DFT-r2SCAN run on unsaturated bond on a Si atom bonded to three other Si atoms, close to the interface of SiO2 on Si(001), model 3, 0.8 Å into the Si from interface 2, total charge 0, reaction: Si• + H2O → Si-OH + H (remark: one path at one site in one model; the bonds that change differ from those named; the released atom ends up bonded, not free; an end point may not be fully relaxed; the path dips below its end; the products have a lower arrangement; not checked against measurements) finished: energy of the final state relative to the neutral dangling bond alone and H2O in the gas = -0.04 eV
rev-vdW-DF2 run on the reaction AlH(CH3)2* + CuCl* → AlH(CH3)2Cl* + Cu* on Al/Cu-terminated θ-CuAl2(101) (remark: this method puts whole depositions too far uphill; a bond is so stretched that an adsorbate may be little more than its pieces) finished: reaction energy (each species adsorbed separately) = -0.20 eV
PBEsol on HSE06 geometries run on ordered Hf0.5Zr0.5O2 (Pc), W–H defect pair (W_Hf–H_i), polar orthorhombic phase, Hf and Zr in alternate (001) planes, charge -2, spin 1/2, about C1 symmetry, nucleus: Zr with 7 O at 2.05 to 2.22 Å, 3.44 Å from the atom with the most spin (remark: hardly checked against measurements for such a metal; the isotropic part lacks core polarization) finished: axial ⁹¹Zr hyperfine coupling b (A∥ = a + 2b) = -0.56 MHz
r²SCAN+rVV10 run on Ge(100)-(2×1), with one H on each dimer atom, reaction Ge-H* + Ti(OiPr)4 → Ge-OiPr* + TiH(OiPr)3 (ligand's swap with surface hydrogen), 1.28 nm² cell (remark: crowded by its periodic images) finished: Ge-O distance at the transition state (a bond that the reaction forms) = 1.89 Å, Ti-H distance at the transition state (a bond that the reaction forms) = 1.83 Å, Ge-H distance at the transition state (a bond that the reaction breaks) = 2.16 Å, Ti-O distance at the transition state (a bond that the reaction breaks) = 2.13 Å, lower bound on the transition state's imaginary frequency = 53 cm-1
DFT-HSE06 run on C on Si's site with added H near the interface of nitrided SiO2 on the polar faces of 4H-SiC, 3.2 Å into the 4H-SiC from interface 1, the Si face, (0001), of 4H-SiC against nitrided SiO2 (remark: one site in one model; the passivant doesn't stay bonded at the defect) finished: net spin moment (charge state +1) = 0.00 μB
HISS run on regular network Si-O bond near the interface of a-SiO2 with an a-La2O3 overlayer, 2.7 Å into the amorphous SiO2 from interface 1, total charge 0, reaction: Si-O + HCl → Si-Cl + H-O (remark: one path at one site in one model; may include a change elsewhere in the stack; not checked against measurements) finished: energy of the initial state relative to the neutral site alone and HCl in the gas = -0.05 eV, energy of the transition state relative to the neutral site alone and HCl in the gas = 3.09 eV, energy of the final state relative to the neutral site alone and HCl in the gas = -0.69 eV
DFT-HSE06 run on boron nitride (F-43m), Pd atom occupying a B lattice site (PdB) finished: zero phonon line (hole capture at charge -1) = 3.25 eV, relaxation energy (hole capture at charge -1) = 0.48 eV, mean phonon energy (hole capture at charge -1) = 122 meV, lower bound on the Huang Rhys factor (hole capture at charge -1) = 3.9, classical barrier to nonradiative capture (hole capture at charge -1) = 4.02 eV, emission peak if radiative (hole capture at charge -1) = 2.77 eV
RPBE run on Ti segregated at the Σ3 (112)[1-10] symmetric tilt grain boundary in fcc Ir, one solute atom per 0.72 nm² (remark: the same calculation in r2SCAN missed its lab check) finished: segregation energy from a substitutional site in bulk Ir (negative if bound) (most stable site) = 0.08 eV